Ce₂ReIr₃ (No. 194), no spin
functional: DFT (r2SCAN)
ΔH_f: -0.65 eV per atom

ScTa₃N₆ (No. 14)
functional: DFT (r2SCAN)
ΔH_f: -1.31 eV per atom

YZn4Ge2 (R-3m)
functional: DFT (r2SCAN)
ΔH_f: -0.17 eV per atom

BaNdV₂O₆ (No. 123)
functional: DFT (r2SCAN)
ΔH_f: -3.11 eV per atom

CoAl₂Si (No. 11)
functional: DFT (r2SCAN)
ΔH_f: -0.33 eV per atom

KNbMoO₆ (No. 76)
functional: r2SCAN+rVV10
ΔH_f: -2.51 eV per atom

CoGa2O5 (P-1)
functional: r2SCAN+U
ΔH_f: -1.65 eV per atom

SrCuScTe3 (Cmcm)
functional: r2SCAN+rVV10
ΔH_f: -1.31 eV per atom

GaSnTaS₅ (No. 1), no spin
functional: r2SCAN+rVV10
ΔH_f: -0.82 eV per atom

Co2Ni2PdAs (Cmcm)
functional: DFT (r2SCAN)
ΔH_f: -0.13 eV per atom

Ti4Mn2C5As (P63/mmc)
functional: DFT (r2SCAN)
ΔH_f: -0.68 eV per atom

Ba₂MoO₄ (No. 139)
functional: DFT (r2SCAN)
ΔH_f: -2.71 eV per atom